DFT results

According to r2SCAN, Na5Ba2MnSi2 (space group Amm2) has a calculated band-gap energy of 0.0 eV. According to r²SCAN+rVV10, TlAgCdSe₂ (space group P3̄m1, no. 164) has a calculated band-gap energy of 0.2 eV. According to HSE06, Rb₄BiBr₃ (space group I4₁/acd, no. 142) has a calculated band-gap energy of 1.3 eV. At the r²SCAN+rVV10 level, Li₅NBr₂ (space group P4/mmm, no. 123) shows a calculated band-gap energy of 0.4 eV.